{"compound": "triclinic CaGe₂O₅", "system": "at 12 GPa", "method": "HSE", "relative volume change [%]": -7.735}
{"compound": "TiPt2S2Se4", "space_group": "P3m1", "system": "at 1.5 GPa", "method": "r2SCAN+D3(BJ)", "relative volume change [%]": -3.966}
{"compound": "trigonal In₄NPBi₂", "space_group": "#156", "system": "at 2 GPa", "method": "GGA-PBEsol", "relative volume change [%]": -6.199}
{"compound": "trigonal CoNi₄Al₅", "space_group": "#156", "system": "at 8 GPa", "method": "GGA-PBEsol", "relative volume change [%]": -4.931}
{"compound": "tetragonal Li₂TiF₆", "space_group": "#136", "system": "at 3 GPa", "method": "GGA-PBEsol", "relative volume change [%]": -4.748}
{"compound": "tetragonal InS", "space_group": "#139", "system": "at 1.5 GPa", "method": "HSE", "relative volume change [%]": -2.129}
{"compound": "Rb2O8IBr", "space_group": "I-4m2", "system": "at 5 GPa", "method": "HSE", "relative volume change [%]": -15.71}
{"compound": "trigonal ordered In₀.₈₇₅Ga₀.₁₂₅Se₀.₅S₀.₅", "space_group": "#156", "system": "at 1 GPa", "method": "HSE06+D3", "relative volume change [%]": -4.091}
{"compound": "Pb2BiTaO6", "space_group": "P4/mmm", "system": "at 8 GPa", "method": "r²SCAN", "relative volume change [%]": -5.376}
{"compound": "tetragonal ordered W₀.₅Mo₀.₅O₃", "space_group": "#123", "system": "at 5 GPa", "method": "r²SCAN", "relative volume change [%]": -1.956}
{"compound": "MnAgCu2", "space_group": "R-3m", "system": "at 10 GPa", "method": "r²SCAN", "relative volume change [%]": -6.668}
{"compound": "tetragonal SrRuO₃", "space_group": "#140", "system": "at 4.5 GPa", "method": "r²SCAN", "relative volume change [%]": -2.265}
{"compound": "tetragonal La₂IrO₅", "space_group": "#87", "system": "at 10 GPa", "method": "r²SCAN", "relative volume change [%]": -6.141}
{"compound": "rhombohedral ordered In₀.₇₅Ga₀.₂₅N", "space_group": "#166", "system": "at 7.5 GPa", "method": "HSE", "relative volume change [%]": -3.320}
{"compound": "infinite-layer GdNiO₂", "system": "at 8 GPa", "method": "GGA-PBEsol", "relative volume change [%]": -4.164}
{"compound": "tetragonal SrPtGa₂Si", "space_group": "#107", "system": "at 10 GPa", "method": "r²SCAN", "relative volume change [%]": -9.007}
{"compound": "rhombohedral TaS₂", "space_group": "#166", "system": "at 6 GPa", "method": "r2SCAN+D3(BJ)", "relative volume change [%]": -8.982}
{"compound": "tetragonal FeRhPdMn", "space_group": "#119", "system": "at 3 GPa", "method": "GGA-PBEsol", "relative volume change [%]": -1.597}
{"compound": "tetragonal ZrSiS₄", "space_group": "#141", "system": "at 1 GPa", "method": "HSE", "relative volume change [%]": -1.146}
{"compound": "tetragonal Fe₄Ni₅", "space_group": "#87", "system": "at 5 GPa", "method": "GGA-PBEsol", "relative volume change [%]": -2.224}
{"compound": "rhombohedral Be₂Zn₃S₅", "space_group": "#160", "system": "at 10 GPa", "method": "r²SCAN", "relative volume change [%]": -9.241}
{"compound": "In2Ga5As5Sb2", "space_group": "R3m", "system": "at 4 GPa", "method": "r²SCAN", "relative volume change [%]": -5.621}
{"compound": "hexagonal Pd₃Ni₁₃", "space_group": "#187", "system": "at 2.5 GPa", "method": "GGA-PBEsol", "relative volume change [%]": -1.101}
{"compound": "trigonal HfZrTaS₆", "space_group": "#156", "system": "at 0.5 GPa", "method": "r2SCAN+D3(BJ)", "relative volume change [%]": -1.401}